* anatase TiO2 with 1 V for Ti and 1 N for O in 16 formula units, lowest arrangement found, stress-free, space group Pm: DFT (PBEsol) (remark: not checked against measurements) calculated band gap 1.84 eV
* wurtzite AlN with Fe on 25% of the cation sites, stress-free, one quasi-random Al36Fe12N48 cell: DFT (PBEsol) (remark: the same calculation in HSE06 missed its lab check; an electronic state is unsure) calculated band gap (counting any defect levels) 0.00 eV
* a parallel bilayer of GaSe-type AlSe on PtSe2 in AbC AbbA stacking, sites lettered from the bottom, anions in capitals, strained to a common lattice: HSE06 on r2SCAN+rVV10 geometries (remark: not checked against measurements) calculated band gap 1.84 eV
* La-doped tetragonal (P42/nmc) Hf0.5Zr0.5O2 with La on 12.5% of cation sites and compensating vacancies on 3.12% of O sites, film constrained in plane to the (111) net of the polar phase, biaxially strained by +2%, own lowest-energy orientation, alloy modeled by one Hf14Zr14La4O62 SQS: HSE06 on r2SCAN+rVV10 geometries (remark: not checked against measurements; the tetragonal cell is distorted, and is tetragonal only on average) calculated band gap (counting any defect levels) 5.50 eV
* vacancy-compensated Sr-doped Pca2₁ Hf0.5Zr0.5O2, Sr on 3.12% of cation sites and vacancies on 1.56% of O sites, ε = -3% (biaxial), (001) film, Zr16Hf15SrO63 SQS supercell, uniform P reversal along the tetragonal-mediated path: HSE06 on r2SCAN+rVV10 geometries calculated band gap (at the transition state) 5.37 eV
* polar orthorhombic (Pca21) Hf0.5Zr0.5O2 with Ca on 3.12% of the cation sites and Ta on 6.25% of the cation sites, stress-free, one quasi-random Zr15Hf14Ta2CaO64 cell: DFT (PBEsol) (remark: not checked against measurements) calculated band gap (counting any defect levels) 3.66 eV
* calcium- and silicon-codoped wurtzite Al0.67Sc0.33N, with 8.33% and 8.33% of cation sites occupied, respectively, no applied stress, one SQS realization with cell contents Al24Sc16Si4Ca4N48: HSE06 on r2SCAN+rVV10 geometries (remark: this method missed its lab check) calculated band gap (counting any defect levels) 3.45 eV
* zinc blende ZnO with Li on 4.17% of the cation sites and compensating vacancies on 2.08% of the O sites, stress-free, one quasi-random Zn46Li2O47 cell: HSE06 on r2SCAN+rVV10 geometries (remark: this method missed its lab check) calculated band gap (counting any defect levels) 2.41 eV
* a bilayer of ZrSSe (S-Zr-Se from the bottom) on PtSe2 in AbC AcB stacking, sites lettered from the bottom, anions in capitals, strained to a common lattice: HSE06 on r2SCAN+rVV10 geometries (remark: not checked against measurements) calculated band gap 1.02 eV
* wurtzite-phase Al0.67Sc0.33N in which arsenic occupies 8.33% of the anion positions, stress-free, single Al32Sc16N44As4 special quasirandom structure, collective polarization reversal through the hexagonal-BN-like intermediate: HSE06 on r2SCAN+rVV10 geometries calculated band gap (at the transition state) 1.80 eV
* wurtzite Al0.67Sc0.33N with Hf on 8.33% of the cation sites and C on 8.33% of the anion sites, stress-free, one quasi-random Al28Sc16Hf4C4N44 cell, uniform polarization reversal through the layered hexagonal structure: HSE06 on r2SCAN+rVV10 geometries calculated band gap (at the transition state) 1.67 eV
* bilayer of GaSe-type Ga2SSe (S-Ga-Ga-Se from the bottom) on H-MoTe2 in AbA BccB stacking, site letters run upward, cations lowercase and anions uppercase, layers constrained to equal in-plane lattice constants: HSE06 on r2SCAN+rVV10 geometries (remark: not checked against measurements) calculated band gap 1.35 eV
* α-In2Se3-type monolayer of In2Se2Te (Se-In-Te-In-Se from the bottom), relaxed from a polar starting structure with the fourfold-coordinated metal at the bottom and the sixfold-coordinated one on top: HSE06 on r2SCAN+rVV10 geometries (remark: not checked against measurements; another form is lower than the polar one) calculated band gap 0.60 eV
* rs-Zn0.67Mg0.33O with 4.17% In and 2.08% charge-compensating vacancies on the cation sites, no applied stress, one SQS realization with cell contents Zn29Mg16In2O48: HSE06 on r2SCAN+rVV10 geometries (remark: this method missed its lab check) calculated band gap (counting any defect levels) 3.40 eV
* calcium- and titanium-codoped wurtzite AlN, with 8.33% and 8.33% of cation sites occupied, respectively, (0001) thin film, in-plane biaxial strain +3%, one Al40Ca4Ti4N48 quasirandom supercell, homogeneous ferroelectric switching along the path through the planar h-BN-like configuration: HSE06 on r2SCAN+rVV10 geometries calculated band gap (at the transition state) 2.20 eV
* lanthanum- and phosphorus-doped TiO2 anatase (1 La and 1 P in place of titanium in 16 formula units), minimum-energy configuration among those examined, symmetry P1, at zero applied stress: DD-PBE0 on r2SCAN+rVV10 geometries (remark: not checked against measurements) calculated band gap 3.58 eV
* tetragonal (P42/nmc) ZrO2 with uncompensated vacancies on 3.12% of the O sites, clamped to the polar phase's (111) plane at +2% biaxial strain, in its own lowest orientation, Zr32O62 cell: r2SCAN meta-GGA (remark: not checked against measurements) calculated band gap (counting any defect levels) 1.37 eV
* magnesium- and silicon-codoped wurtzite AlN, with 8.33% and 8.33% of cation sites occupied, respectively, (0001)-oriented film at -1% biaxial strain, single Al40Mg4Si4N48 special quasirandom structure, lowest unconstrained polarization-switching path found for 48 formula units: HSE06 on r2SCAN+rVV10 geometries calculated band gap (at the transition state) 4.68 eV
* Hf0.5Zr0.5O2, polar orthorhombic Pca21 structure, O sublattice 3.12% vacant with no charge compensation, film constrained in plane to the (111) net of the polar phase, biaxially strained by 0%, own lowest-energy orientation, alloy modeled by one Hf16Zr16O62 SQS: DFT (PBEsol) (remark: not checked against measurements) calculated band gap (counting any defect levels) 1.41 eV
* vacancy-compensated Si-doped AlN in the layered hexagonal phase, kept flat, with 6.25% Si and 2.08% vacancies per cation site, wz (0001) in-plane lattice, ε∥ = +2%, 1 SQS, Al44Si3N48: HSE06 on r2SCAN+rVV10 geometries (remark: this method missed its lab check) calculated band gap (counting any defect levels) 4.59 eV
* AbbA CbbC bilayer of GaSe-type In2SeTe with an Te/Te interface, atomic planes Se-In-In-Te-Te-In-In-Se from the bottom, site order: bottom to top, uppercase = anion: HSE06 on r2SCAN+rVV10 geometries (remark: not checked against measurements) calculated band gap 1.58 eV
* Hf0.5Zr0.5O2, polar orthorhombic Pca21 structure, O sublattice 1.56% vacant with no charge compensation, film constrained in plane to the (111) net of the polar phase, biaxially strained by +2%, own lowest-energy orientation, alloy modeled by one Hf16Zr16O63 SQS: r2SCAN+rVV10 (remark: not checked against measurements) calculated band gap (counting any defect levels) 1.79 eV
* a parallel bilayer of H-WTe2 on SnS2 in AbC AbA stacking, sites lettered from the bottom, anions in capitals, strained to a common lattice: DFT-LDA (remark: not checked against measurements; rough, as the gap is nearly or fully closed) calculated band gap 0.10 eV
* planar-constrained hexagonal h-AlN with 8.33% of the cations replaced by Mg and 8.33% by Ti, wz (0001) in-plane lattice, ε∥ = +3%, 1 SQS, Al40Mg4Ti4N48: DFT-LDA (remark: the same calculation in HSE06 missed its lab check) calculated band gap (counting any defect levels) 1.07 eV
* boron- and tantalum-doped TiO2 anatase (1 B and 1 Ta in place of titanium in 16 formula units), minimum-energy configuration among those examined, symmetry P1, at zero applied stress: DD-PBE0 on r2SCAN+rVV10 geometries (remark: not checked against measurements) calculated band gap 3.67 eV
* non-polar Pbcn phase of HfO2 with 6.25% of the cations replaced by Y and 6.25% by V, no applied stress, one SQS realization with cell contents Hf28Y2V2O64: r2SCAN+rVV10 (remark: not checked against measurements) calculated band gap (counting any defect levels) 2.52 eV
* charge-compensated Al/Sc co-doped polar orthorhombic Hf0.5Zr0.5O2 (Pca2_1) with Al on 3.12% and Sc on 3.12% of cation sites and vacancies on 1.56% of O sites, fully relaxed, one Hf15Zr15AlScO63 SQS, uniform shift-across (SA) switching path through Pbcm, O passing through the cation planes: HSE06 on r2SCAN+rVV10 geometries calculated band gap (at the transition state) 5.13 eV
* wurtzite AlN with Y on 8.33% of the cation sites, (0001) film at 0% biaxial strain, one quasi-random Al44Y4N48 cell, lowest unconstrained path found for polarization reversal in 48 formula units: HSE06 on r2SCAN+rVV10 geometries calculated band gap (at the transition state) 4.62 eV
* 8-formula-unit perovskite SrHfO3 cell containing 2 In in place of Hf and 1 vacant O site, most stable configuration found, stress-free, Pm symmetry: HSE06 on r2SCAN+rVV10 geometries (remark: not checked against measurements) calculated band gap 3.74 eV
* wz-Al0.75Sc0.25N with Zr and compensating vacancies on 6.25% and 2.08% of the cation lattice sites, respectively, (0001) epitaxial film, +2% biaxial strain, alloy modeled by one Al32Sc12Zr3N48 SQS: DFT-LDA (remark: the same calculation in HSE06 missed its lab check) calculated band gap (counting any defect levels) 2.31 eV
* antipolar orthorhombic (Pbca) HfO2 with Y on 6.25% of the cation sites and Ta on 6.25% of the cation sites, clamped to the polar phase's (001) plane at 0% biaxial strain, in its own lowest orientation, one quasi-random Hf28Y2Ta2O64 cell: r2SCAN+rVV10 (remark: not checked against measurements) calculated band gap (counting any defect levels) 4.27 eV
* Gd-doped antipolar orthorhombic Pbca HfO2 with 12.5% Gd on the cation sites and 3.12% charge-compensating O vacancies on the O sites, film constrained in plane to the (001) net of the polar phase, biaxially strained by 0%, own lowest-energy orientation, alloy modeled by one Hf28Gd4O62 SQS: HSE06 on r2SCAN+rVV10 geometries (remark: not checked against measurements; 4f levels left out) calculated band gap (counting any defect levels) 5.42 eV